[optB86b-vdW on r2SCAN geometries] Mo2N [I41/amd], Fe at an interstitial site (remark: not checked against measurements; the host's order may not be its lowest; the perfect host can distort, which makes this less sure): solution energy (against bulk Fe) = 3.00 eV
[r2SCAN+rVV10] O/Ru(0001) at θ = 1/4 ML, hcp hollow sites, (2×2), band of the up-and-down vibration of H bonded to three Ru (one mode per cell) at the reacting site after the step Pt(MeCp)Me3 → C9H15Pt* + H* (Pt(MeCp)Me3 dissociates at a C-H bond of the ring's methyl), in-plane cell area of 1.0 nm² (remark: not checked against measurements; the product may have lower forms): infrared intensity (per cell, field normal to the surface) = 0.0 km/mol
[HSE06 on r2SCAN geometries] amorphous gallium zinc oxide with an atomic Ga:Zn ratio of 1:1, O atom (bonded to 2 Ga and 1 Zn; to 2 Ga and 2 Zn without the defect; 3.43 Å from the defect) at an O vacancy holding two H (charge 0; as two H on metals; the missing O was bonded to 2 Ga and 1 Zn; nearest metals Ga at 1.7 Å, Ga at 2.0 Å, Zn at 2.4 Å, Zn at 3.0 Å and Zn at 3.3 Å) (remark: such values missed their lab check; a learned potential made the glass): quadrupole coupling C_Q of ¹⁷O = 5.26 MHz
[HISS] GaN, Mg–vacancy defect pair (Mg_{Ga}–V_{Ga}), net spin moment: 2 μB for charge +2, 1 μB for charge +1 (remark: the same atoms are lower as another defect): mass-weighted displacement ΔQ between the charge states (+2/+1) = 1.99 amu^½ Å, largest displacement of an atom between the charge states (+2/+1) = 0.18 Å
[ωB97M-V//ωB97X-D3(BJ)] RC for the gas-phase protolysis Mo(N(CH3)2)4 + HCOOH → Mo(N(CH3)2)3(HCOO) + HN(CH3)2, in the singlet electronic state (remark: not checked against measurements): enthalpy at 298 K relative to the separated reactants = -39.6 kJ/mol
[r2SCAN] 4H-SiC, B–F defect pair (B_{C}–F_{i}), 4H polytype, charge +1, Cs symmetry, atom: the defect's F, with 1 B and 1 Si as neighbours: on-site force constant (stiffest axis, with all other atoms held) = 41.3 eV/Å², on-site force constant (middle axis, with all other atoms held) = 5.02 eV/Å², on-site force constant (softest axis, with all other atoms held) = 2.93 eV/Å²
[r2SCAN] arsenic at the [1-10] tilt Σ3 (112) symmetric coincidence-site-lattice grain boundary in BCC Mo, one segregated atom for every 0.73 nm² of boundary (remark: not checked against measurements): free-surface segregation energy from a substitutional site in bulk Mo (negative if bound) (solute at its most stable site on either fracture surface) = -2.88 eV
[r2SCAN+rVV10] tetragonal (P42/nmc) Hf0.5Zr0.5O2 with Sr on 3.12% of the cation sites, compensating vacancies on 1.56% of the O sites and uncompensated vacancies on 3.12% of the O sites, stress-free, one quasi-random Zr16Hf15SrO61 cell (remark: not checked against measurements; the tetragonal cell is distorted, and is tetragonal only on average): shortest edge of the pseudocubic cell = 5.091 Å, middle edge of the pseudocubic cell = 5.094 Å, longest edge of the pseudocubic cell = 5.148 Å
[r2SCAN] Mn segregated to the Ir(111)/Ru(0001) coherent interface, most stable site, one solute atom per 0.77 nm², matched at 1:1 surface cells, rotated by 0°, Ru strained by 0.5% and 0.5% (remark: an idealized interface, with no sites tried inside the Ru): shortest Mn-Ir distance from the solute = 2.70 Å, Bader charge of the Mn solute = 1.00 e, Hirshfeld magnetic moment of the Mn solute = 3.44 μB, Voronoi volume of the Mn solute = 14.2 Å³
[HSE06] Si, Ga–Mn defect pair (Ga_{Si}–Mn_{i}), charge +1, spin 5/2, about C3v symmetry, nucleus: Si with 4 Si at 2.34 to 2.36 Å, 4.86 Å from the atom with the most spin, mean of 3 alike: net spin on the atom (in its Voronoi cell) = 0.022 electrons, net s spin on the atom (in its PAW sphere) = 0.002 electrons, net p spin on the atom (in its PAW sphere) = 0.009 electrons, net d spin on the atom (in its PAW sphere) = 0.001 electrons
[r2SCAN+rVV10] 1T-HfS2 [P-3m1], Mn at an interstitial site (remark: a lower state may be missing): unpaired electrons (charge +2) = 5, unpaired electrons (charge +1) = 4, local moment on the Mn atom (charge +2, in its PAW sphere) = 4.33 μB, local moment on the Mn atom (charge +1, in its PAW sphere) = 4.17 μB
[RPBE//rev-vdW-DF2] WO2Cl2* → WO2Cl* + Cl* on O-precovered, Si-terminated tetragonal WSi2(112) (12.9 O/nm²), in-plane cell area 1.24 nm² (remark: this method puts whole depositions too far uphill; the surface itself rearranges; an adsorbed state may be short-lived; it may split as it lands; the layer rearranges into a higher form than its reference, and a lower one may exist; may include a further rebuilding of the surface): reaction energy (each species adsorbed separately) = -0.14 eV
[rev-vdW-DF2//r2SCAN+rVV10] a-Si3N4 surface at coverages of 4.3 nm⁻² for NH2 and 4.3 nm⁻² for NH, etch step (*N)3Si(NH2) + HF(g) + NH3(g) → (*N)2SiF(NH2) + *NH + NH3(g) (HF breaking the Si-N back bond, with NH3 as the proton's relay), four-coordinate Si site, Si-N = 1.73/1.73/1.79/1.79 Å in the initial state, 1.79 Å bond dissociates, 1.16 nm² periodic cell (remark: not checked against measurements; one patch of a glass that a learned potential made; one site of one small amorphous model; the product has a lower form; the surface is metastable, as it has a lower form): reaction energy (from the separated reactants to the separated products, at the best site found) = -1.90 eV
[PBEsol on HSE06 geometries] monoclinic HfO2, Nb–H defect pair (Nb_{Hf}–H_{i}), charge -1, spin 1/2, about C1 symmetry, nucleus: Hf with 7 O at 2.07 to 2.26 Å, 3.5 Å from the atom with the most spin: net spin on the atom (in its Voronoi cell) = 0.010 electrons
[PBEsol] Cu [Fm-3m], Ge impurity on the (111) surface, non-reconstructed (557) slab, (100)-type close-packed steps, terraces 12.4 Å across, Ge_ad in a terrace fcc site, line density 1/(7.6 Å) parallel to the step: height above the unrelaxed terrace = 1.79 Å, shortest Ge-Cu distance = 2.37 Å
[r2SCAN+rVV10//rev-vdW-DF2] CH3CHCH2* → CH2CHCH2* + H* on Pt(111) (remark: not checked against measurements): reaction energy (each species adsorbed separately) = -0.29 eV
[rev-vdW-DF2 on r2SCAN+rVV10 geometries] a-Nb2O5, reaction Nb-O + HF → Nb-F + H-O of one molecule with one Nb-O bond, one typical bond, r = 1.83 Å, θ(Nb–O–Nb) = 136°, nearest neighbors of attacked Nb: 5 O, of leaving O: 2 Nb (remark: barely checked against measurements; a learned potential made the glass; other bonds change too; probably about 0.2 eV too low, to judge by coupled cluster on molecules; the search is unsure in glasses with a metal; the attacked bond doesn't fully break; a higher saddle may lie on the way): transition-state energy (relative to the free gas and the empty glass) = 0.38 eV, activation barrier (from the molecule's lowest state beside the bond) = 0.86 eV
[optB88-vdW on rev-vdW-DF2 geometries] bare w-ZnO(10-10), ordered monolayer of the carboxylic acid C3H6O2 (R-COOH → RCOO* + H*, R = ethyl, H* on a surface anion) (remark: not checked against measurements; a small difference, which magnifies errors): reaction energy per added molecule (on going from 2.98 to 3.98 per nm², negative if favourable) = -1.7 eV, reaction energy per added molecule (on going from 3.98 to 4.47 per nm², negative if favourable) = -1.3 eV
[r2SCAN+rVV10] 6-atom platinum cluster on the bare (110) surface of rutile TiO2, most stable 3D or vertical isomer (remark: depends on the slab's thickness): shortest Pt-Pt distance within the cluster = 2.52 Å, shortest distance to a surface O atom = 2.03 Å, net Bader charge on the cluster = 0.36 e, net Hirshfeld spin moment on the cluster = 0.0 μB, adhesion energy against the free cluster frozen in this shape (positive if bound) = 7.22 eV
[LAK on r2SCAN geometries] amorphous InGaZnO4, In atom (neighbours O at 2.10, 2.11, 2.14, 2.19, 2.24 and 2.34 Å; nearest metal Ga at 2.94 Å; 8.13 Å from the defect) at an O vacancy holding one H (charge 0; as H on metal; the missing O was bonded to 2 Ga and 2 Zn; nearest metals Zn at 1.7 Å, Zn at 2.0 Å, Ga at 2.2 Å, Ga at 2.4 Å and Zn at 3.4 Å) (remark: a learned potential made the glass; this form is never the stable one in HSE06): net s spin on the atom (in its PAW sphere) = 0.002 electrons, net p spin on the atom (in its PAW sphere) = 0.001 electrons, net d spin on the atom (in its PAW sphere) = 0.001 electrons
[HSE06] cubic Y2O3, Y-site Bi, yttrium site having 6 oxygen neighbours, mean distance 2.28 Å, excess of spin-up over spin-down worth 0 μB at charge +2 and 1 μB at charge +1 (remark: one charge is never the lowest (negative U)): mass-weighted displacement ΔQ between the charge states (+2/+1) = 1.68 amu^½ Å, largest displacement of an atom between the charge states (+2/+1) = 0.15 Å
[HSE06] Ga substituting for As near the interface of Al2O3 with As-terminated GaAs(001), 1.5 Å into the GaAs from interface 2, the lower As-terminated (001) face of GaAs against Al2O3, at a site bonded to 1 Al + 1 As + 2 Ga (remark: one site in one model): net spin moment (charge state -2) = 0.00 μB, length of the Ga atom's shortest bond, to Ga (charge state -2) = 2.448 Å, intrinsic atomic orbital (IAO) charge of the Ga atom (charge state -2) = -0.36 e
[optB88-vdW//rev-vdW-DF2] reaction IrCp(CO)2* + H* → Ir(CO)2* + CpH* on Ir(100) (remark: this method puts whole depositions too far uphill; an adsorbate's ring lies on the surface, and has nearly left its metal): reaction energy (each species adsorbed separately) = -0.05 eV
[PBEsol ΔSCF on r2SCAN+rVV10 geometries] hydroxylated (0001)-oriented α-Al2O3 slab with 5.1 singly coordinated and 5.1 bridging OH groups per nm², surface Al atom (bonded to 4 O, and to N of the adsorbate; 1.6 Å below the adsorbate-free surface's top heavy atom) beside intact adsorbed pyridine, areal coverage of 0.73 per square nanometer (remark: its calibration, in a metal, may not carry over; a bond of the surface opens): core-level Al 2p3/2 binding energy (from the vacuum level of the adsorbate-free surface, calibrated to one measured line) = 79.86 eV
[r2SCAN] WC [P-6m2], V_W–F complex, F with 2 W and 6 C neighbors (remark: rough, from a coarse k-mesh): relaxation volume = 2.6 Å³
[HSE06 on r2SCAN geometries] amorphous indium zinc oxide with an atomic In:Zn ratio of 1:1, O atom (bonded to 2 In and 2 Zn; 3.40 Å from the defect) at interstitial H (charge -1; as a hydroxyl; nearest metals In at 2.2 Å, Zn at 2.3 Å, Zn at 2.3 Å, Zn at 2.5 Å and Zn at 2.8 Å) (remark: such values missed their lab check; a learned potential made the glass; it may ionize in a larger cell; metals trap two of the electrons, and in HSE06 such forms are almost never as stable as charge +1): quadrupole coupling C_Q of ¹⁷O = 4.60 MHz
[r2SCAN+rVV10] amorphous SiO2 with 4.1 OH per nm², band of the antisymmetric C-H stretch of CH3 bonded to C (4 modes per cell) at the reacting site before the step O-H* + (O)2Hf(NEtMe)2* → (O)3Hf(NEtMe)* + HNEtMe (earlier: Hf(NEtMe)4 binds at O-H and loses NEtMe as HNEtMe, then the grafted group loses NEtMe as HNEtMe to another O-H), 1.5 nm² cell (remark: one small patch, and a learned potential made the glass): mean length of the stretching bonds = 1.093 Å, Cartesian force constant between the bond's two atoms (along the bond) = 30.0 eV/Å²
[rev-vdW-DF2] clean gold (111) surface, ordered monolayer of the alkyne C6H10 (R-C≡CH → RCC* + ½ H2, R = butyl), packing density 3.92 molecules/nm², 2 per supercell (remark: this kind of calculation missed its lab check; without the herringbone reconstruction): monolayer thickness (from the uncoated surface's top atom to the molecules', not counting H) = 5.5 Å
[r2SCAN] near-interface Si dangling bond with three Si back-bonds at HfSiO4/Si(001), 0.6 Å into the Si from interface 1, the upper (001) face of Si against HfSiO4, total charge 0, reaction: Si-H + H2O → Si-OH + H2 (remark: one path at one site in one model; only H's modes are counted; not checked against measurements): zero-point correction to the forward barrier (with hydrogen) = -0.143 eV, zero-point correction to the forward barrier (with deuterium) = -0.101 eV, zero-point correction to the reverse barrier (with hydrogen) = 0.010 eV, zero-point correction to the reverse barrier (with deuterium) = 0.007 eV, zero-point correction to the reaction energy (with hydrogen) = -0.154 eV, zero-point correction to the reaction energy (with deuterium) = -0.109 eV
[RPBE on r2SCAN geometries] interstitially incorporated Sn in amorphous Ta4N, initially placed in the largest voids and relaxed, averaged over sites (remark: the same calculation in r2SCAN missed its lab check; a learned potential made the glass; single hops understate the barrier to diffusion): barrier of the easiest single hop = 2.11 eV, solution energy at the easiest hop's saddle (against bulk Sn) = 2.37 eV
[r2SCAN on r2SCAN+rVV10 geometries] hydroxylated (-111) surface of monoclinic ZrO2 with 4.5 bridging OH groups per nm², surface O atom (bonded to 3 Zr, and to Zr of the adsorbate; 1.0 Å below the adsorbate-free surface's top heavy atom) beside the adsorbed product of the step O-Zr(C5H5)(NMe2)2* → O-ZrH(C5H5)(NMe2)* + MeN=CH2 (earlier: ZrCp(NMe2)3 binds at O-H and loses NMe2 as HNMe2), areal coverage of 0.75 per square nanometer (remark: the product may have lower forms): Bader charge of O (ground state) = -1.35 e, Bader charge of O (with the core hole, counting its charge) = -0.84 e
[r2SCAN-D4//ωB97X-D3(BJ)] homogeneous gas reaction in which RuCl4 and GeH4 swap ligands to yield RuHCl3 and GeH3Cl (remark: not checked against measurements; a ground state's spin is unsure; spin-contaminated): activation enthalpy at 298 K (from separated reactants, singlet path) = 42.1 kJ/mol